Computed values

A surface Mo atom (bonded to 10 Mo, and to N of the adsorbate; 0.2 Å above the adsorbate-free surface's top heavy atom; one of 3 alike) beside intact adsorbed W(NtBu)2(NMe2)2 on clean Mo(110) (coverage = 0.65/nm2) was studied in r²SCAN on r²SCAN+rVV10 geometries (remark: partly dissociated, with a bond stretched by over 18%; at best metastable, as a reacted form is lower), where its Bader atomic charge q(Mo) in the electronic ground state equals 0.35 e, its Bader charge of Mo with the core hole (hole charge included) equals -0.11 e and its CLS_max − CLS_min for Mo 3d5/2 over like atoms (initial state) equals 0.22 eV.